First-principles data

r2SCAN+rVV10 predicts that a short-circuited metal-insulator-metal stack of Pt(110), tetragonal P42/nmc HfO2(100) and Pt(110) (8 cation planes thick, clamped to the polar phase's lattice, pseudocubic indices, fourfold axis in the plane along the polar phase's long axis, fcc Pt strained to fit the film, abrupt single-domain model, at the narrower of its two interfaces) (remark: not checked against measurements; the electrode is strained by up to 6.2%; the film didn't stay uniform, so its phase and any polarization are only the starting ones; an electrode reconstructed; the film reconstructed here) has a number of contacts per unit area between film O and electrode Pt atoms of 7.6 per nm², a length of the shortest contact between oxygen in the film and platinum in the electrode of 2.02 Å, a mean contact distance between the film's oxygen and the electrode's platinum atoms of 2.08 Å, a number of contacts per unit area between film Hf and electrode Pt atoms of 20.4 per nm², a length of the shortest contact between hafnium in the film and platinum in the electrode of 2.72 Å and a mean contact distance between the film's hafnium and the electrode's platinum atoms of 3.20 Å.